First-principles data

La3PdAl3Si2 in P31m, neutral Al-on-Si antisite, 27-atom cell | HISS | average DOS within approximately ±0.4 eV of the Fermi level 0.357 states/eV per atom